Computed values

| compound | symmetry | case | method | remark | calculated band gap [eV] |
|---|---|---|---|---|---|
| GeBi2SeTe3 | - | two-dimensional structure | HSE06 | - | 0.4 |
| Ta5CN4 | R-3m | at 4.5 GPa | PBE | - | 0.0 |
| rhombohedral CdK4P2 | R-3m, no. 166 | ε_[0001] = +2%, uniaxial | HSE06@PBE | - | 1.6 |
| monoclinic ordered BiSbSe1.5Te1.5 | Cm, no. 8 | under biaxial strain of +3% in the (001) plane | HSE06@PBE | - | 0.2 |
| Bi4O4TeSe | Cmmm | - | PBEsol+D3 | doubtful: the gap is so narrow that the bands may be crossed or inverted | 0.0 |
| ZnGeO3 ilmenite | - | at 4.5 GPa | PBE+D3(BJ) | - | 2.6 |
| AgCdInSb2 | Cmc21 | - | PBE | - | 0.0 |
| tetragonal PbLa2S4 | I-42d, no. 122 | - | HSE06@PBE | - | 3.3 |